Calculated properties

rev-vdW-DF2 gives Mo₄SSeTe₆ (Pm) (-0.75% uniaxial strain along [010]) an effective mass of electrons of 0.54 mₑ.

DFT (PBE) predicts that InGaPSb (P3m1) (-1.2% biaxial strain in the (0001) plane) (remark: without LO-TO splitting) has a highest optical phonon frequency at Γ of 315 1/cm.

DFT (PBE) gives CdMg4S4Te (R3m) an average volume per atom of 25.5 Å³/atom.

PBE+D3(BJ) predicts that InSbSeTe2 (R3m) has an a of 4.186 angstrom, a c-axis length of 28.75 angstrom, a mass density of 6.517 g/cm3, a mean NN distance of 2.930 angstrom, a minimum first-shell distance around In of 2.880 angstrom and a longest In–neighbour distance in the first coordination sphere of 2.946 angstrom.

RPBE predicts that GeSi₃O₈ (C2) (-1.5% uniaxial strain along [010], other dimensions held) has a calculated energy gap of 4.51 eV.

PET-OMat-S (machine-learned potential) gives Cd₃PbSe₄ (Pm3̄m) a softest optical mode frequency at q = 0 (negative if unstable) of 32.38 1/cm.

DFT (r2SCAN) predicts that wurtzite BeSe (P63mc) (+3% biaxial strain in the (0001) plane) has an E_strained − E_unstrained of 17.20 meV per atom and a mean in-plane stress σ∥ (positive = tensile) of 5.224 GPa.

DFT (PBE) predicts that Sr₂HfZrO₆ (P4/mcc) (+0.75% biaxial strain in the (001) plane) has an a of 5.843 angstrom, a c-axis length of 8.341 angstrom, a mass density of 6.310 g/cm3, a mean NN distance of 2.205 angstrom, a minimum first-shell distance around Zr of 2.085 angstrom and a longest Zr–neighbour distance in the first coordination sphere of 2.120 angstrom.

r2SCAN+rVV10 gives SnGe5C2 (P3m1) a density of states within about 0.2 eV of the Fermi energy of 0.338 states/eV per atom.

DFT (PBEsol) predicts that Cd5S3Se2 (R3m) has an average volume per atom of 26.1 Å³/atom.

PBE+D3(BJ) predicts that W₃MoS₈ (P6̄m2) (-1.5% biaxial strain in the (0001) plane) has a lattice strain Δd/d0 of the (0001) planes of 0.505 %.

DFT (PBE) predicts that TiZr2O6 (Immm) (at 3 GPa) has an a of 3.562 angstrom, a b lattice parameter of 5.008 angstrom, a c-axis length of 10.56 angstrom, a mass density of 5.756 g/cm3, a mean NN distance of 2.128 angstrom and a minimum first-shell distance around Zr of 2.173 angstrom.